Simulation summary

Task: estimate the hybrid DFT (HSE06) result for NpPuO6Br2 (C2/m).
Answer: computed energy band gap 0.00 eV

Task: estimate the DFT (r2SCAN) result for Ag9Si2O8(NO3) (P1).
Answer: E_above_hull 8 meV/atom, E_coh 4.03 eV per atom and volumetric mass density 6.34 g/cm^3

Q: What does DFT (r2SCAN) give for MnAu5Bi (P4/mmm)?
A: The V/N is 20.2 Å³/atom.

Task: estimate the DFT (r2SCAN) result for Ni3Zn2Ga2 (R-3m).
Answer: number of electrons in occupied 3d states per Ni atom 9.0, centroid of the occupied Ni 3d PDOS (E_F = 0) -2.01 eV, number of electrons in occupied 3d states per Zn atom 10, centroid of the occupied Zn 3d PDOS (E_F = 0) -7.27 eV, number of electrons in occupied 4s states per Ga atom 1.3 and centroid of the occupied Ga 4s PDOS (E_F = 0) -7.21 eV

Q: What does DFT (r2SCAN) give for Nb2CrFe3 (R-3m)?
A: The net magnetic moment μ is 0.00 μB/atom.

Q: What does DFT (r2SCAN) give for Mo2N (dimolybdenum nitride) (I4_1/amd)?
A: The shear modulus of elasticity is 92.4 GPa, the Young's modulus is 253 GPa, the Poisson's ratio σ is 0.37, the volumetric mass density is 9.54 g/cm^3, the inverse volume compressibility is 320 GPa and the universal anisotropy index A^U is 2.2.
Measurements on it find a density of 9.3 g/cm³ (β, tetragonal). Measurements on Mo2N (fcc, Fm-3m) find a Young's modulus of 401 GPa (film, nanoindentation). Measurements on Mo2N (phase not stated) find a bulk modulus of 301 GPa.

Q: What does r2SCAN+rVV10 give for Sr2CaPbBr8 (P2/m)?
A: The CBM effective mass is 1.40 m₀.

Q: What does r2SCAN+rVV10 give for YAsS4 (P-1)?
A: The ⟨q_Bader⟩(Y) is 2.04 e, the ⟨q_Bader⟩(As) is 1.17 e and the ⟨q_Bader⟩(S) is -0.80 e.